Simulation summary

[PBE] Sr2HfRuO6 (I4/m, no. 87), +1% biaxial strain in the (100) plane: atomic volume = 13 Å3/atom
[MACE-MPA-0 (machine-learned potential)] KAgTa2O6 (R32, no. 155) (remark: doubtful; without LO-TO splitting): highest phonon wavenumber at q = 0 (without LO–TO splitting) = 894 1/cm
[revPBE] Al4P3As (Cm, no. 8) (remark: doubtful): me* = 0.33 m0
[PBEsol] Mg2CdWTe6 (I4/m): calculated band gap = 0.0 eV
[PBE] Be15Hf6Ni8 (Fm-3m): net spin moment = 0.0 μB per atom
[PBE] Al8Te3Se2S3 (P4mm): mass density = 3.418 g cm⁻³, mean nearest-neighbour distance = 2.683 Å, lattice parameter a = 3.393 Å, unit-cell parameter c = 36.00 Å, average Al-site bond length (first coordination sphere) = 3.264 Å
[SevenNet-0 (machine-learned potential)] silver diphosphide (P21/c, no. 14), +1.5% shear strain between [001] and [010] (remark: without LO-TO splitting): highest phonon wavenumber at q = 0 (without LO–TO splitting) = 345 1/cm
[LDA] cubic perovskite PbMoO3 (Pm-3m, no. 221), at 6 GPa: DOS near EF (about ±0.2 eV) = 0.386 states/eV per atom
[PBEsol] FeMoSi2 (P21, no. 4), +1% biaxial strain in the (001) plane: atomic volume = 13 Å3/atom
[r²SCAN] TaNb3Se8 (P2/m, no. 10), +0.75% uniaxial strain along [100]: atomic volume = 23 Å3/atom
[PBE+D3(BJ)] CdHgBr4 (P-4m2): lattice parameter a = 4.174 Å, unit-cell parameter c = 11.40 Å, mass density = 5.289 g cm⁻³, mean nearest-neighbour distance = 2.649 Å, minimum first-shell distance around Hg = 2.666 Å, longest Hg–neighbour distance in the first coordination sphere = 2.666 Å
[PBE] ScGa3O6 (R3, no. 146), +1.5% uniaxial strain along [11-20]: atomic volume = 11 Å3/atom
[PBEsol] Zr3HfO8 (Pmm2), +1.5% uniaxial strain along [100]: longest Hf–neighbour distance in the first coordination sphere = 2.075 Å, average strain perpendicular to the loading direction = -0.487 %
[PBE+D3(BJ)] MoSeTe (R3m): lattice parameter a = 3.391 Å, unit-cell parameter c = 19.69 Å, mass density = 7.688 g cm⁻³, mean nearest-neighbour distance = 2.594 Å
[PBE+D3(BJ)] NbW3Se8 (Pmm2, no. 25), +3.6% uniaxial strain along [100]: longest Nb–neighbour distance in the first coordination sphere = 2.583 Å, average strain perpendicular to the loading direction = -0.633 %
[PBEsol] Zn4Te3S (Cm, no. 8), +2% uniaxial strain along [010]: me* = 0.12 m0